First-principles data

We ran PET-OMAD-S (machine-learned potential) on Cd$_5$ZnS$_2$Te$_4$ (P3m1) and found that its shear modulus (Hill average) is 15.60 GPa, its Young's modulus (Hill average) is 42.03 GPa, its elastic constant C11 is 70.37 GPa, its elastic constant C12 is 33.50 GPa, its elastic constant C13 is 31.54 GPa and its elastic constant C33 is 79.12 GPa. We ran r2SCAN+D3(BJ) on SrTe (P63/mmc) and found that its volume is 37.4 Å³ per atom. We ran AM05 on the Mn-Ga compound MnGa (P2$_1$3) and found that its volume is 13.0 Å³ per atom. When Ba$_2$Ca$_2$Ag$_3$AuBi$_4$ (Cm) is calculated with r2SCAN (remark: doubtful: it includes the strain energy of another functional's geometry), the formation energy is -0.75 eV per atom. When K$_3$LaY$_2$Te$_6$ (potassium lanthanum yttrium telluride) (C2/m) is calculated with PET-OMAD-S (machine-learned potential), the volume is 35.4 Å³ per atom. When the Ti-Au compound TiAu$_2$ (I4/mmm) is calculated with HISS, the density of states within about 0.2 eV of the Fermi level is 0.237 states/eV per atom, the spin polarisation near the Fermi level is 1.27 % and the largest spin moment on one atom is 0.956 μB. When MoSi2 (P4/mmm) is calculated with RPA@r2SCAN, the formation energy is 0.29 eV per atom. Experiment gives MoSi2 (tetragonal, I4/mmm) a formation enthalpy of -131.9 kJ/mol, or -0.4557 eV/atom. When KLiGeCl6 (F-43m) is calculated with LDA+SOC (remark: doubtful), the hole mass (harmonic mean over directions) is 1.094 m_e.